substitutional P at a lattice site 2.3 Å below the stepped Mo(321) surface was studied in BEEF-vdW on rescaled rev-vdW-DF2 geometries (remark: the same calculation in rev-vdW-DF2 missed its lab check on pure metals), where its ΔE_sub (P from PH3(g) − 3/2 H2(g), Mo to Mo(s)) equals -0.02 eV and its E_seg (vs. equivalent site 4.0 Å deep, negative when this site is preferred) equals -0.08 eV.
Within rev-vdW-DF2, F in place of one Si atom 0.6 Å below the Si-terminated hexagonal MoSi2(10-11) surface (F moves off-site on relaxation) (remark: this method missed its lab check on pure metals; metastable, as a structure with a displaced host atom lies over 1 eV lower) is found to have a ΔE for host + HF(g) → host with F replacing one Si + ½ H2(g) + Si(s) of 0.33 eV and an E_seg (vs. equivalent site 4.5 Å deep, negative when this site is preferred) of -2.88 eV.
the Zn_Si defect 4.9 Å beneath the Ni/Si-terminated (111) surface of NiSi (indexed with b < a < c) was studied in BEEF-vdW on rescaled rev-vdW-DF2 geometries (remark: the same calculation in rev-vdW-DF2 missed its lab check on pure metals), where its substitution energy E_sub (Zn on the Si site, elemental solid reference states) equals 0.59 eV.
Within r2SCAN+rVV10 on rescaled rev-vdW-DF2 geometries, P in place of one Ti atom 1.3 Å below the Al-terminated γ-TiAl(110) surface (indices of the four-atom cell) (remark: the same calculation in rev-vdW-DF2 missed its lab check on pure metals; the slab may have a lower magnetic state) is found to have a ΔE_sub (P from PH3(g) − 3/2 H2(g), Ti to Ti(s)) of -0.46 eV and an E_seg (vs. equivalent site 4.2 Å deep, negative when this site is preferred) of -0.18 eV.
the F_Ir defect 4.4 Å beneath the Al/Ir-terminated (110) surface of IrAl was studied in RPBE on rescaled rev-vdW-DF2 geometries (remark: the same calculation in rev-vdW-DF2 missed its lab check on pure metals), where its ΔE for host + HF(g) → host with F replacing one Ir + ½ H2(g) + Ir(s) equals 3.09 eV.
a single arsenic solute atom on a substitutional site 2.1 Å below the (111) surface of copper was studied in rev-vdW-DF2 (remark: this method missed its lab check on pure metals), where its ΔE_sub (As from AsH3(g) − 3/2 H2(g), Cu to Cu(s)) equals -0.53 eV and its E_seg (vs. equivalent site 4.1 Å deep, negative when this site is preferred) equals 0.00 eV.
Within RPBE on rescaled rev-vdW-DF2 geometries, substitutional As at the Si site 5.4 Å below the Sc-terminated ScSi(010) surface (axes c < a < b) (remark: the same calculation in rev-vdW-DF2 missed its lab check on pure metals) is found to have a ΔE_sub (As from AsH3(g) − 3/2 H2(g), Si to Si(s)) of -0.56 eV.
Within rev-vdW-DF2, a single F-for-Pt substitution in the uppermost atomic plane of Pt(111) (F moves off-site on relaxation) (remark: this method missed its lab check on pure metals) is found to have a ΔE for host + HF(g) → host with F replacing one Pt + ½ H2(g) + Pt(s) of 1.50 eV and an E_seg (vs. equivalent site 4.6 Å deep, negative when this site is preferred) of -1.46 eV.
B in place of one W atom 2.2 Å below the W(110) surface (B relaxes off the site) was studied in r2SCAN+rVV10 on rescaled rev-vdW-DF2 geometries (remark: the same calculation in rev-vdW-DF2 missed its lab check on pure metals), where its ΔE_sub (B from BH3(g) − 3/2 H2(g), W to W(s)) equals 1.79 eV and its E_seg (vs. equivalent site 4.4 Å deep, negative when this site is preferred) equals -0.06 eV.
Within rev-vdW-DF2, the Zn_Ni defect 4.2 Å beneath the Al/Ni-terminated (110) surface of NiAl (remark: this method missed its lab check on pure metals) is found to have a substitution energy ΔE_sub (Zn source: solid Zn, Ni sink: bulk ferromagnetic Ni) of 1.53 eV.
Within r2SCAN+rVV10 on rescaled rev-vdW-DF2 geometries, Mo in place of one Ru atom 3.9 Å below the stepped Ru(10-15) surface (remark: the same calculation in rev-vdW-DF2 missed its lab check on pure metals) is found to have a substitution energy E_sub (Mo on the Ru site, elemental solid reference states) of -0.34 eV.
Within RPBE on rescaled rev-vdW-DF2 geometries, a single S_Si defect 5.1 Å beneath the Si-terminated PtSi(011) surface (indexed with b < a < c) (remark: the same calculation in rev-vdW-DF2 missed its lab check on pure metals) is found to have an E_f(S_Si) referenced to H2S(g) − H2(g) and solid Si of 2.30 eV.
Within r2SCAN+rVV10 on rescaled rev-vdW-DF2 geometries, Ag_Co in CoSi(100) (Co/Si-terminated, site depth 0.9 Å) (Ag moves off-site on relaxation) (remark: the same calculation in rev-vdW-DF2 missed its lab check on pure metals; the slab may have a lower magnetic state; the clean slab may be magnetic) is found to have a substitution energy ΔE_sub (Ag source: solid Ag, Co sink: bulk ferromagnetic Co) of 1.23 eV.
Within rev-vdW-DF2, substitutional Sn at a lattice site 0.7 Å below the stepped Rh(211) surface (remark: this method missed its lab check on pure metals) is found to have a formation energy of substitutional Sn on the Rh site (relative to bulk solid α-Sn and Rh) of -2.04 eV and an E_seg (vs. equivalent site 4.5 Å deep, negative when this site is preferred) of -1.69 eV.
Within r2SCAN+rVV10 on rescaled rev-vdW-DF2 geometries, In in place of one Ni atom 4.4 Å below the Ni-terminated δ-Ni2Si(100) surface (axes b < a < c) (remark: the same calculation in rev-vdW-DF2 missed its lab check on pure metals; the clean slab may be magnetic) is found to have a substitution energy of In for Ni (In referenced to gas-phase InH3 minus 3/2 H2, Ni to ferromagnetic bulk Ni) of 0.64 eV.
Within rev-vdW-DF2, Nb substituting for one Ti atom at a depth of 1.8 Å in Si-terminated C54 TiSi2(111) (c > b > a cell setting) (remark: this method missed its lab check on pure metals; the clean surface is partly reconstructed) is found to have a substitution energy E_sub (Nb on the Ti site, elemental solid reference states) of 0.18 eV.
N in place of one Ir atom 0.7 Å below the stepped Ir(211) surface (N relaxes off the site) was studied in BEEF-vdW on rescaled rev-vdW-DF2 geometries (remark: the same calculation in rev-vdW-DF2 missed its lab check on pure metals; metastable, as the impurity lies over 1 eV lower away from the site), where its ΔE_sub (N from NH3(g) − 3/2 H2(g), Ir to Ir(s)) equals 2.43 eV and its E_seg (vs. equivalent site 4.6 Å deep, negative when this site is preferred) equals -2.11 eV.
Within BEEF-vdW on rescaled rev-vdW-DF2 geometries, Ru in place of one Ir atom 0.6 Å below the Si-terminated IrSi(011) surface (axes b < a < c) (remark: the same calculation in rev-vdW-DF2 missed its lab check on pure metals) is found to have a substitution energy E_sub (Ru on the Ir site, elemental solid reference states) of 0.52 eV and an E_seg (vs. equivalent site 3.5 Å deep, negative when this site is preferred) of 0.21 eV.
Within RPBE on rescaled rev-vdW-DF2 geometries, substitutional C at the Zr site 4.6 Å below the Si-terminated ZrSi2(021) surface (axes c < a < b, C relaxes off the site) (remark: the same calculation in rev-vdW-DF2 missed its lab check on pure metals) is found to have a substitution energy E_subst with CH4 gas minus 2 H2 as the C source and solid Zr as the Zr sink of 6.65 eV.
Within rev-vdW-DF2, substitutional W at the Co site 0.7 Å below the Si-terminated CoSi2(111) surface (remark: this method missed its lab check on pure metals; the thin clean slab is slightly more stable with its upper planes slid) is found to have a substitution energy ΔE_sub (W source: solid W, Co sink: bulk ferromagnetic Co) of 2.06 eV and an E_seg (vs. equivalent site 3.8 Å deep, negative when this site is preferred) of -0.57 eV.
Within BEEF-vdW on rescaled rev-vdW-DF2 geometries, a single magnesium solute atom on a substitutional site 2.2 Å below the (110) surface of tantalum (remark: the same calculation in rev-vdW-DF2 missed its lab check on pure metals; run without spin, though it may be magnetic) is found to have a substitution energy E_sub (Mg on the Ta site, elemental solid reference states) of 1.35 eV and an E_seg (vs. equivalent site 4.6 Å deep, negative when this site is preferred) of 0.27 eV.
Within PBEsol on r2SCAN geometries, Mo on Ti's site in amorphous Ti42Si8N50 (mean over sites) (remark: not checked against measurements; a learned potential made the glass) is found to have a site-substitution energy against elemental bulk Mo and Ti of 2.21 eV.
Within r2SCAN meta-GGA, Re at an Ta site in a-TaN (site average) (remark: not checked against measurements; a learned potential made the glass) is found to have a site-substitution energy against elemental bulk Re and Ta of 2.44 eV.
a single Mg-for-Al substitution in the uppermost atomic plane of Al(111) was studied in BEEF-vdW on rescaled rev-vdW-DF2 geometries (remark: the same calculation in rev-vdW-DF2 missed its lab check on pure metals), where its substitution energy E_sub (Mg on the Al site, elemental solid reference states) equals -0.18 eV and its E_seg (vs. equivalent site 4.7 Å deep, negative when this site is preferred) equals -0.33 eV.
W in place of one Al atom 2.2 Å below the Al/Rh-terminated RhAl(110) surface was studied in BEEF-vdW on rescaled rev-vdW-DF2 geometries (remark: the same calculation in rev-vdW-DF2 missed its lab check on pure metals), where its substitution energy E_sub (W on the Al site, elemental solid reference states) equals 2.78 eV and its E_seg (vs. equivalent site 4.3 Å deep, negative when this site is preferred) equals -0.61 eV.
Within BEEF-vdW on rescaled rev-vdW-DF2 geometries, substitutional O at the Nb site 3.3 Å below the Si-terminated NbSi2(10-12) surface (O moves off-site on relaxation) (remark: the same calculation in rev-vdW-DF2 missed its lab check on pure metals) is found to have an E_f(O_Nb) referenced to H2O(g) − H2(g) and solid Nb of 3.95 eV and an E_seg (vs. equivalent site 4.1 Å deep, negative when this site is preferred) of -0.44 eV.